Calculated properties

V4YGd3O16 (C222, orthorhombic) was studied in DFT (r2SCAN), where its m*_DOS (electrons) equals 0.92 m_e, its effective density of states in the conduction band at room temperature equals 2.2e+19 cm^-3, its spacing of the two lowest conduction bands in the spin channel of the CBM equals 0.35 eV, its absolute energy difference between the majority- and minority-spin conduction band edges equals 0.03 eV, its effective hole mass equals 5.0 m_e and its m_dh* equals 6.6 m_e.